{"compound": "gaseous WOCl4(AsH3)", "system": "name: (arsine)tetrachlorooxotungsten", "method": "CCSD(T)//ωB97X-D3(BJ)", "remark": "not checked against measurements; DFT may falsely share the charge between the ion's pieces", "adiabatic ionization potential (cation consists of loosely bound fragments) [eV]": 9.26}
{"compound": "gaseous MoCl4(NMe2)", "system": "name: tetrachloro(dimethylamido)molybdenum", "method": "ωB97M-V//ωB97X-D3(BJ)", "remark": "not checked against measurements; the ion is at best metastable", "IE_ad [eV]": 8.53}
{"compound": "gaseous MoCpCl(CO)", "system": "name: carbonylchloro(cyclopentadienyl)molybdenum", "method": "CCSD(T)//ωB97X-D3(BJ)", "remark": "not checked against measurements; a ground state's spin is unsure", "IE_ad [eV]": 6.89}
{"compound": "gaseous Mn(OH)(hfac)", "system": "name: (hexafluoroacetylacetonato)(hydroxo)manganese", "method": "B2GP-PLYP-D3(BJ)//ωB97X-D3(BJ)", "remark": "not checked against measurements", "IE_ad [eV]": 8.83, "vertical electron affinity [eV]": 1.37, "adiabatic electron affinity Eea [eV]": 1.92, "anion vertical electron detachment energy (VEDE) [eV]": 2.35}
{"compound": "gaseous MoF5(hmds)", "system": "name: (bis(trimethylsilyl)amido)pentafluoromolybdenum", "method": "ωB97M-V//ωB97X-D3(BJ)", "remark": "not checked against measurements; the ion is at best metastable", "IE_ad [eV]": 9.42}
{"compound": "gaseous Cr(CO)5(PH3)", "system": "name: pentacarbonyl(phosphine)chromium", "method": "ωB97M-V//ωB97X-D3(BJ)", "remark": "not checked against measurements; far from the other functionals; the double hybrid and the other functionals disagree", "IE_ad [eV]": 7.24}